{"formula": "B4P2Br4", "sg": "No. 14", "xc": "r2SCAN+rVV10", "B–B nearest-neighbor distance [Å]": 1.68, "d_NN(B–Br) [Å]": 1.91, "d_NN(B–P) [Å]": 1.99}
{"formula": "La2Nb2N5", "sg": "C2/m", "xc": "DFT-r2SCAN", "d_NN(Nb–N) [Å]": 1.88, "d_NN(La–N) [Å]": 2.49}